## cubic Ag₂O
MACE-MPA-0 (machine-learned potential) results
longitudinal speed of sound in a polycrystal: 3.098 km/s
transverse speed of sound in a polycrystal: 0.718 km/s
elastic Debye temperature: 91.80 K
expt.: Debye temperature = 90 K

## MoCo₂Al (P4/mmm)
DFT (r2SCAN) results
remark: doubtful: it relaxed to a cell whose proportions differ from the given one's by over 8%
longitudinal speed of sound in a polycrystal: 6.633 km/s
transverse speed of sound in a polycrystal: 3.606 km/s
elastic Debye temperature: 513.7 K

## Cu₃Sb₂P₄ (P-43m)
MACE-MPA-0 (machine-learned potential) results
longitudinal speed of sound in a polycrystal: 4.240 km/s
transverse speed of sound in a polycrystal: 1.849 km/s
elastic Debye temperature: 223.3 K

## ordered Mg₀.₅Zn₀.₅Al₂O₄ (F-43m)
MACE-MPA-0 (machine-learned potential) results
longitudinal speed of sound in a polycrystal: 9.033 km/s
transverse speed of sound in a polycrystal: 4.992 km/s
elastic Debye temperature: 775.5 K

## TiAl₃N₄ (P-43m)
SevenNet-l3i5 (machine-learned potential) results
longitudinal speed of sound in a polycrystal: 8.512 km/s
transverse speed of sound in a polycrystal: 4.563 km/s
elastic Debye temperature: 678.2 K

## LaAg (Pm-3m)
PET-OMat-S (machine-learned potential) results
longitudinal speed of sound in a polycrystal: 3.178 km/s
transverse speed of sound in a polycrystal: 1.619 km/s
elastic Debye temperature: 177.5 K
expt.: Debye temperature = 125 K (cubic, calorimetric)

## NbCo₃ (Pm-3m), fixed NbRu₃ cell
CHGNet 0.3.0 (machine-learned potential) results
longitudinal speed of sound in a polycrystal: 3.519 km/s
transverse speed of sound in a polycrystal: 1.595 km/s
elastic Debye temperature: 217.0 K

## β-Mg₂Si
CHGNet 0.3.0 (machine-learned potential) results
longitudinal speed of sound in a polycrystal: 5.851 km/s
transverse speed of sound in a polycrystal: 2.003 km/s
elastic Debye temperature: 244.1 K
expt.: Debye temperature = 450 K